Calculated properties

L10 VPt, +2% biaxial strain in the (001) plane, other dimensions held by r²SCAN-L => density of states within about 0.2 eV of the Fermi level 0.846 states/eV per atom, mean Fermi velocity 3.793 10⁵ m/s, energy relative to the unstrained cell 19.42 meV/atom, mean in-plane stress, positive in tension 10.49 GPa
rhombohedral Hf2S3 (R-3m) by SCAN+rVV10 => volume 19.9 Å³/atom
tetragonal Rb2CdF4 (I4/mmm), -0.8% biaxial strain in the (001) plane by r²SCAN+D3(BJ)-ATM => volume 18.9 Å³/atom
trigonal Pt3Hg2 (P-3m1) by HISS => volume 17.0 Å³/atom